Calculated properties

We ran DFT-PBEsol on a neutral Ag-on-In antisite (site 1 of 2) in Ag12In3Sn in Fmmm (32-atom cell) and found that its density of states within about 0.4 eV of the Fermi energy is 0.307 states/eV per atom.

When monoclinic Mo₂Re₂S₅TeSe₂ in Pm is calculated with rVV10, the density of states within about 0.4 eV of the Fermi energy is 0.471 states/eV per atom and the ΔE_mix vs. Pm Mo₂Re₂S₅Te₃ and Pm Mo₂Re₂S₅Se₃ is 10.92 meV atom⁻¹.

We ran DFT-PBEsol on Nb2FeGa3 in P63/mmc and found that its density of states within about 0.4 eV of the Fermi energy is 0.682 states/eV per atom, its spin polarisation near the Fermi level is -9.14 % and its largest atomic spin magnetic moment is 1.001 Bohr magnetons.

When monoclinic Sb₈Te₃ in C2/m is calculated with r²SCAN+D3(BJ), the density of states within about 0.4 eV of the Fermi energy is 0.157 states/eV per atom.

When Hg_Zn in rhombohedral Ir₃Zn₂ in R3̄m (1 in every 14 substituted) is calculated with DFT (LDA), the density of states within about 0.4 eV of the Fermi energy is 0.727 states/eV per atom.

We ran DFT-PBEsol on W substituting for Mo in Mo3Sb7 in Im-3m (8.33% W) and found that its density of states within about 0.4 eV of the Fermi energy is 0.839 states/eV per atom.

When Bi_Te (site 2 of 4) in trigonal HfTiSe₂Te₂ in P3m1 (1 in every 12 substituted) is calculated with r²SCAN+D3(BJ)-ATM, the density of states within about 0.4 eV of the Fermi energy is 0.335 states/eV per atom.

When Mn substituting for Ti (site 1 of 3) in Ti10Ga6N in P-31m (1 in 20) is calculated with hybrid DFT (HSE06), the density of states within about 0.4 eV of the Fermi energy is 0.566 states/eV per atom.

We ran DFT (r2SCAN) on tetragonal Nb₁₄VPt in P4/mmm and found that its density of states within about 0.4 eV of the Fermi energy is 1.051 states/eV per atom.

When Ti_Sc in tetragonal Sc₂CoAl₈ in P4/mmm (1 in every 8 substituted) is calculated with optB86b-vdW, the density of states within about 0.4 eV of the Fermi energy is 0.341 states/eV per atom.

We ran DFT-PBEsol on La6Sb3As2Te in C2/m and found that its density of states within about 0.4 eV of the Fermi energy is 0.264 states/eV per atom.

When Pt_Au in orthorhombic Mg₄La₂PdAu in Amm2 (1 in every 4 substituted) is calculated with DFT-PBEsol, the density of states within about 0.4 eV of the Fermi energy is 0.602 states/eV per atom.

When neutral V_Nb (5-fold site) in tetragonal BaNb₅O₈ in P4/m (periodic cell with 28 atoms) is calculated with DFT (r2SCAN), the density of states within about 0.4 eV of the Fermi energy is 0.213 states/eV per atom.

We ran hybrid DFT (HSE06) on Te_Se (3-fold site) in rhombohedral LaZr₄Se₈ in R3̄m (1 in every 16 substituted) and found that its density of states within about 0.4 eV of the Fermi energy is 0.329 states/eV per atom.

We ran DFT (LDA) on Sn4GeSi9 in Cm and found that its density of states within about 0.4 eV of the Fermi energy is 0.175 states/eV per atom.

When Nb2Te3 in C2/m is calculated with DFT (r2SCAN), the density of states within about 0.4 eV of the Fermi energy is 0.535 states/eV per atom.

When monoclinic Sr₂In₂Bi₂As in C2/m is calculated with SCAN+rVV10, the density of states within about 0.4 eV of the Fermi energy is 0.319 states/eV per atom.

When neutral v_S (site 6 of 8) in trigonal NbWV₂S₈ in P3m1 (periodic cell with 36 atoms) is calculated with rVV10, the density of states within about 0.4 eV of the Fermi energy is 0.470 states/eV per atom, the spin polarisation near the Fermi level is -6.24 %, the total magnetization of the cell is 4.434 Bohr magnetons and the largest atomic spin magnetic moment is 0.824 Bohr magnetons.

When CsCl-type MnPd is calculated with GAM, the density of states within about 0.4 eV of the Fermi energy is 0.545 states/eV per atom and the largest atomic spin magnetic moment is 4.159 Bohr magnetons. As measured, MnPd (P4/mmm) has an ordered moment of 4.4 μB (for Mn, neutron diffraction).

When neutral Rh_Mg (next to 3 Cu) in hexagonal Ba₄Mg₂RhCu in P6̄m2 (periodic cell with 32 atoms) is calculated with DFT-PBEsol, the density of states within about 0.4 eV of the Fermi energy is 0.788 states/eV per atom.

We ran BLYP on rhombohedral La₂BiS in R3̄m and found that its density of states within about 0.4 eV of the Fermi energy is 0.494 states/eV per atom.

When La3AlTl3Sn2 in Cm is calculated with DFT-PBEsol, the density of states within about 0.4 eV of the Fermi energy is 0.371 states/eV per atom and the ΔE_mix vs. C2/m La₃Tl₄Sn₂ and C2/m La₃Al₄Sn₂ is 26.06 meV atom⁻¹.

When orthorhombic Ti₈SiGeC₄S₂ in Imm2 is calculated with DFT (r2SCAN), the density of states within about 0.4 eV of the Fermi energy is 0.365 states/eV per atom and the ΔE_mix vs. P6̄m2 Ti₄SiC₂S and P6̄m2 Ti₄GeC₂S is 0.839 meV atom⁻¹.

We ran DFT (r2SCAN) on Rh_Co in tetragonal Cr₂Co in I4/mmm (1 in every 9 substituted) and found that its density of states within about 0.4 eV of the Fermi energy is 0.832 states/eV per atom.

When monoclinic Sc₂Ag in C2/m is calculated with DFT-PBEsol, the density of states within about 0.4 eV of the Fermi energy is 1.482 states/eV per atom.

We ran DFT (r2SCAN) on a neutral H interstitial in In13Bi3 in Amm2 (32-atom cell) (remark: doubtful: it relaxed to a cell whose proportions differ from the given one's by over 8%) and found that its density of states within about 0.4 eV of the Fermi energy is 0.427 states/eV per atom.

We ran DFT-PBEsol on Pd7InGe2 in Fmmm and found that its density of states within about 0.4 eV of the Fermi energy is 0.301 states/eV per atom.

When neutral V_N in hexagonal ZnPbTi₄N₂ in P6̄m2 (periodic cell with 32 atoms) is calculated with hybrid DFT (HSE06), the density of states within about 0.4 eV of the Fermi energy is 0.464 states/eV per atom.

When tetragonal La₄YSn₃ in I4/mcm is calculated with hybrid DFT (HSE06), the density of states within about 0.4 eV of the Fermi energy is 0.861 states/eV per atom.

We ran hybrid DFT (HSE06) on neutral V_Zn in rhombohedral Ca₂LaZn₂Ga₂ in R3̄m (periodic cell with 28 atoms) and found that its density of states within about 0.4 eV of the Fermi energy is 0.461 states/eV per atom.

We ran WC on neutral Au_Zr in trigonal Zr₃RhNiAuZn₃ in P3 (periodic cell with 27 atoms) and found that its density of states within about 0.4 eV of the Fermi energy is 0.631 states/eV per atom.

We ran hybrid DFT (HSE06) on Si substituting for As in Sr5BiAs2 in Fmmm (1 in 8) and found that its density of states within about 0.4 eV of the Fermi energy is 0.267 states/eV per atom.